Computed values

GaAsSb (Sb fraction 0.6875)/AlAsSb (Sb fraction 0.5625) heterojunction on InP(001)
functional: HSE06 + spin-orbit coupling
Ec(AlAs0.4375Sb0.5625) - Ec(GaAs0.3125Sb0.6875): 0.250 eV
Ev(GaAs0.3125Sb0.6875) - Ev(AlAs0.4375Sb0.5625): 0.578 eV
theoretical Eg(GaAs0.3125Sb0.6875): 0.652 eV
theoretical Eg(AlAs0.4375Sb0.5625): 1.48 eV